{"formula": "bare α-Al2O3(0001)", "case": "reacted AlHMe2 (split into CH3Al (on O), H (on Al) and CH3 (on Al)), coverage 0.73 per nm²", "xc": "r2SCAN on r2SCAN+rVV10 geometries", "remark": "other products may be lower", "adsorbate-induced vacuum level shift relative to the adsorbate-free surface [eV]": 0.81}
{"formula": "a-Si2N2O", "case": "one Kr atom, site of lowest insertion energy in one supercell, nearest atom of the unperturbed glass 2.68 Å from its center, tightest contact Kr–N 2.81 Å", "xc": "PBE0-D3(BJ) on r2SCAN+rVV10 geometries", "remark": "not checked against measurements; a learned potential made the glass; bonds of the glass change; counted from a lower form of the glass", "E_sol (vs. free gas, < 0 if bound) [eV]": 0.52}
{"formula": "4H-SiC", "sg": "P6_3mc, no. 186", "case": "arsenic replacing silicon complexed with a carbon vacancy, 4H polytype, charge +2, spin 1/2, on the hexagonal site of C and the hexagonal site of Si, about C3v symmetry, nucleus: Si with 4 C at 1.87 to 1.90 Å, 3.15 Å from the atom with the most spin, mean of 3 alike", "xc": "r2SCAN on HSE06 geometries", "remark": "the isotropic part lacks core polarization", "isotropic HFCC of ²⁹Si [MHz]": -11.9, "²⁹Si anisotropic hyperfine parameter b (with A∥ = a + 2b) [MHz]": -2.00}
{"formula": "clean (0001) facet of Ru", "case": "reaction RuCpEt(CO)2 → C9H9O2Ru* + H* (by C-H scission; RuCpEt(CO)2 = dicarbonyl(cyclopentadienyl)(ethyl)ruthenium) at a full inhibitor layer of acetic acid (bound by AcOH → C2H3O2* + ½ H2; 7.6 per nm²), supercell area 1.57 nm², p_gas = 10 Pa", "xc": "transition-state theory on r2SCAN+rVV10", "remark": "not checked against measurements; from a constrained structure, not a true saddle; the final products' energy is unknown; the inhibitors move aside, over an unknown barrier; with estimated vibrations", "lg(r_net / s⁻¹) per site, competing pathways excluded, T = 150 °C": -38.9, "lg(r_net / s⁻¹) per site, competing pathways excluded, T = 250 °C": -32.0, "lg(r_net / s⁻¹) per site, competing pathways excluded, T = 350 °C": -27.3}